With harmonic transition-state theory on optB88-vdW//rev-vdW-DF2, we obtain for the reaction AlH2(N(CH3)2)* → AlH2* + N(CH3)2* on Al-terminated D023-ZrAl3(110) (remark: the same calculation in rev-vdW-DF2 missed its lab check on barriers) a log₁₀ of the forward rate constant kf (s⁻¹) at 200 °C of 5.1, a log₁₀ of the forward rate constant kf (s⁻¹) at 300 °C of 6.6, a log₁₀ of the forward rate constant kf (s⁻¹) at 400 °C of 7.6, a base-10 logarithm of the per-site reverse rate constant in s⁻¹ at 300 °C and unit coverages of 6.9 and a log10 of the probability of reaction per surface impingement from the gas at 300 °C of 0.0.
Calculations on the Hf_Al-H_i complex in alpha-aluminium oxide (in its lowest form at each charge) with HSE06 (remark: the supercell may bias an open shell's anisotropy; not checked against measurements) yield a formation enthalpy change ΔHf of the defect (q = -1, EF = E_VBM) at -1.5% hydrostatic volumetric strain of 369 meV, a formation enthalpy change ΔHf of the defect (q = -1, EF = E_VBM) at +1.5% hydrostatic volumetric strain of -359 meV, a formation energy at -2% (001) biaxial strain relative to the unstrained crystal, charge state -1, Fermi level at the valence band maximum of 977 meV, a formation energy at +2% (001) biaxial strain relative to the unstrained crystal, charge state -1, Fermi level at the valence band maximum of -1143 meV, an E_form(ε = -1%) − E_form(ε = 0), uniaxial σ ∥ [100], q = -1, EF = EV, lowest-energy orientation of 153 meV and an E_form(ε = +1%) − E_form(ε = 0), uniaxial σ ∥ [100], q = -1, EF = EV, lowest-energy orientation of -235 meV.
With RPBE//rev-vdW-DF2, we obtain for Nb(CH3)3Cl2 adsorbed on Si-terminated NbSi2(10-12) precovered with 7.8 Cl per nm² (1.53 nm² cell) (remark: the same calculation in rev-vdW-DF2 missed its lab check on clean surfaces; the surface itself rearranges; an adsorbed state may be short-lived; the layer has a lower arrangement that the search missed) an adsorption energy ΔE_ads (exothermic negative) of 0.30 eV.
Calculations on the band of the Hf-O stretch of OH bonded to two Hf (the higher in wavenumber of 2 such; 2 modes per cell) at the reacting site after the step O-HfCl3* + H2O → O-HfCl2(OH)* + HCl (earlier: HfCl4 binds at O-H and loses Cl as HCl) on amorphous HfO2 slab bearing 6.7 OH per square nanometer of surface (1.2 nm² cell) with r²SCAN+rVV10 (remark: one small patch, and a learned potential made the glass; the product may have lower forms) yield a bond length averaged over the stretching bonds of 2.099 Å and a Cartesian force constant of the bonded pair projected onto the bond axis of 9.4 eV/Å².
With HSE06, we obtain for Ti on Mg's site next to a vacancy of Mg in MgO (Fm-3m) (charge +2, spin 1, about C2v symmetry, nucleus: O with 6 Mg at 2.08 to 2.14 Å, 2.95 Å from the atom with the most spin, mean of 4 alike) (remark: HSE06, which gave the structure, may spread the hole too far) a ¹⁷O hyperfine coupling (Axx + Ayy + Azz)/3 of -1.04 MHz, an anisotropic ¹⁷O hyperfine coupling constant b (A∥ = a + 2b) of -2.56 MHz, a ¹⁷O quadrupolar coupling constant CQ of -0.72 MHz, an asymmetry parameter η of 0.51, a spin density integrated over the atom's Voronoi cell of 0.028 electrons and a PAW-sphere s spin population of the atom of 0.001 electrons.
With HISS, we obtain for O interstitial close to the Si(110)/SiO2 interface (1.2 Å into the Si from interface 2, bonded to 2 Si at charge 0, bonded to 2 Si at charge -2, Fermi level at the VBM of Si, against O2 molecules) (remark: one site in one model; not checked against measurements) a formation energy (q = 0) of -3.84 eV.
Calculations on a Sn_Al center in ordered Ga0.5Al0.5Sb (P-4m2, No. 115) (an ordered alloy, with the pure elements as reservoirs) with rev-vdW-DF2 with HSE06 band edges (remark: not checked against measurements) yield a formation energy with the Fermi level at midgap of 0.78 eV and a stable charge state q at midgap EF of 1 e.
With r²SCAN ΔSCF, we obtain for an In atom (with a share of the trapped electrons; neighbours O at 2.09, 2.17 and 2.18 Å; nearest metal In at 2.84 Å; 2.15 Å from the defect) at an O vacancy holding one H (charge -1; as H on metal; the missing O was bonded to 2 In and 2 Zn; nearest metals In at 1.7 Å, Zn at 1.9 Å, In at 2.1 Å, Zn at 2.4 Å and Ga at 3.4 Å) in non-crystalline InGaZnO4 formed by cooling at 3 kelvin per picosecond (remark: not checked against measurements; a learned potential made the glass; it may ionize in a larger cell; metals trap two of the electrons, and in HSE06 such forms are almost never as stable as charge +1; without the cell's charged background, about 0.2 eV higher per unit of positive charge) an In 3d core-level shift (CLS) from the mean In binding energy in the pristine film of -0.46 eV.
Calculations on an O atom (bonded to 3 In and 1 Ga at 2.01 to 2.22 Å) in amorphous In-Ga-O with In:Ga = 2:1 (defect-free, quenched sample 8) with r²SCAN with semicore states (remark: such values missed their lab check; a learned potential made the glass) yield a NQCC C_Q for ¹⁷O of -2.06 MHz.
Calculations on one impact of a neutral 50 eV Kr atom on clean Si(100)-p(2×2) with buckled dimers (incident along the normal, aimed at a point 0.1 Å from the highest Si atom, on a line that passes 0.10 Å from Si at the top and 1.82 Å from Si 1.4 Å below the top, slab at 0 K, at the moment of the greatest force on the projectile) with PBEsol on r²SCAN geometries (remark: not checked against measurements; one trajectory, not a mean) yield an E_pot relative to the resting slab plus the isolated projectile of 11.39 eV.
Calculations on the gas-phase dissociative electron attachment e⁻ + Ta(NtBu)Cl → Ta(NtBu)⁻ + Cl with CCSD(T)//ωB97X-D3(BJ) (remark: not checked against measurements; spin-contaminated) yield a minimum energy thermochemically required for the reaction at 0 K of 3.93 eV.
Calculations on the N_O-P_Si complex in zircon (ZrSiO4) (charge +1, spin 1/2, about Cs symmetry, nucleus: Zr with 7 O at 2.12 to 2.42 Å and 1 N at 2.33 Å, 2.33 Å from the atom with the most spin) with r²SCAN on HSE06 geometries (remark: the isotropic part lacks core polarization; in a test radical the isotropic part was over 25% off the all-electron value) yield a ⁹¹Zr anisotropic hyperfine coupling constant b (A∥ = a + 2b) of 0.47 MHz.